Calculated properties

Compound & Space group & Case & Method & Remark & Result \\
\hline
CoNiSi₄ (cobalt nickel silicide) & No. 74 & neutral cobalt-on-nickel antisite defect (Co_Ni) (site 1 of 2), calculated in a cell of 24 atoms & PBEsol & - & density of states within about 0.4 eV of the Fermi energy 0.235 states/eV per atom \\
Sn₂Si₃C₂Ge₃ & No. 1 & indium at the tin position (In_Sn) (site 1 of 2), site fraction 1/6 & PBE & - & density of states within about 0.4 eV of the Fermi energy 0.116 states/eV per atom \\
Pd₅TlAs (palladium thallium arsenide) & No. 123 & - & LDA & - & density of states within about 0.4 eV of the Fermi energy 0.234 states/eV per atom \\
Ta3Al5 & P4/mmm & Si substituting for Al (next to 8 Al and 4 Ta), 10% Si & PBE & - & density of states within about 0.4 eV of the Fermi energy 0.466 states/eV per atom \\
TiSi2-type TiGe₂ & - & neutral oxygen interstitial defect (Oᵢ), calculated in a cell of 36 atoms & r2SCAN+D3(BJ)-ATM & - & density of states within about 0.4 eV of the Fermi energy 0.365 states/eV per atom \\
MgZn2-type ZrRu₂ & - & - & r2SCAN & - & density of states within about 0.4 eV of the Fermi energy 0.947 states/eV per atom \\
Nb₃TiO₈ (niobium titanium oxide) & No. 65 & - & PW91 & - & density of states within about 0.4 eV of the Fermi energy 0.513 states/eV per atom \\
Nb₃CN₂ & No. 182 & - & WC & - & density of states within about 0.4 eV of the Fermi energy 0.342 states/eV per atom \\
NbSSe & No. 156 & indium at the niobium position (In_Nb) (site 1 of 4), dopant: In, 8.33% & PBE+D3(BJ) & doubtful & density of states within about 0.4 eV of the Fermi energy 0.665 states/eV per atom \\
TaSiC₂ & No. 160 & phosphorus at the silicon position (P_Si), site fraction 1/7 & PBEsol & - & density of states within about 0.4 eV of the Fermi energy 0.378 states/eV per atom \\
InBi & P4/nmm & Ge substituting for In, 25% Ge & PBEsol & - & density of states within about 0.4 eV of the Fermi energy 0.380 states/eV per atom \\
Hf₂Zr₃MoN₆ (hafnium zirconium molybdenum nitride) & No. 6 & neutral zirconium-on-hafnium antisite defect (Zr_Hf) (site 2 of 2), calculated in a cell of 24 atoms & PBEsol & - & density of states within about 0.4 eV of the Fermi energy 0.378 states/eV per atom \\
SnSb₂S₂Te₂ & No. 166 & - & r2SCAN & doubtful: the average over energy may be far from the value at the Fermi level itself, and can even change the other way & density of states within about 0.4 eV of the Fermi energy 0.346 states/eV per atom \\
Chevrel-phase Mo₆TlSe₈ & - & - & GFN1-xTB (tight binding) & - & density of states within about 0.4 eV of the Fermi energy 0.842 states/eV per atom \\
TiNiSi₂ (titanium nickel silicide) & No. 123 & iron at the nickel position (Fe_Ni), site fraction 1/8 & PBEsol & - & density of states within about 0.4 eV of the Fermi energy 0.547 states/eV per atom; spin polarization near EF -0.98 %; net spin magnetic moment per cell 0.994 Bohr magnetons; largest single-site spin moment (m_max) 1.004 Bohr magnetons \\
pyrite-type PtBi₂ & - & - & optB88-vdW & - & density of states within about 0.4 eV of the Fermi energy 0.385 states/eV per atom \\
Ta₃TiSi₈ (tantalum titanium silicide) & No. 21 & neutral hydrogen interstitial defect (Hᵢ), calculated in a cell of 24 atoms & r2SCAN & - & density of states within about 0.4 eV of the Fermi energy 0.273 states/eV per atom \\
LaPd₂Ge₂ (lanthanum palladium germanide) & No. 69 & +1.6% biaxial strain in the (110) plane, indexed on the ordered cell & PBE & - & density of states within about 0.4 eV of the Fermi energy 0.608 states/eV per atom \\
Y3Sc3FeSbP & Pm & - & LDA & - & density of states within about 0.4 eV of the Fermi energy 0.983 states/eV per atom; alloy formation enthalpy from the Amm2 parent compounds Y₃Sc₃FeSb₂ and Y₃Sc₃FeP₂ 7.836 meV per atom \\
intermetallic Ag₃In & No. 164 & neutral vacant silver site (Va_Ag) (next to 9 Ag and 3 In), calculated in a cell of 36 atoms & LDA & doubtful & density of states within about 0.4 eV of the Fermi energy 0.298 states/eV per atom \\
intermetallic Fe₃Co₂Ni₃ & No. 115 & zinc at the nickel position (Zn_Ni) (site 1 of 3), dopant: Zn, 16.7% & LDA & - & density of states within about 0.4 eV of the Fermi energy 1.015 states/eV per atom; spin polarization near EF -38.52 %; net spin magnetic moment per cell 23.84 Bohr magnetons; largest single-site spin moment (m_max) 2.566 Bohr magnetons \\
intermetallic Cu₂SnBi & No. 187 & arsenic at the tin position (As_Sn), site fraction 1/8 & AM05 & - & density of states within about 0.4 eV of the Fermi energy 0.388 states/eV per atom \\
Ta₃Nb₅N₈ (tantalum niobium nitride) & No. 6 & - & PBE & - & density of states within about 0.4 eV of the Fermi energy 0.195 states/eV per atom \\
LaPd₂Sb₂ (lanthanum palladium antimonide) & No. 129 & - & r2SCAN & - & density of states within about 0.4 eV of the Fermi energy 0.358 states/eV per atom \\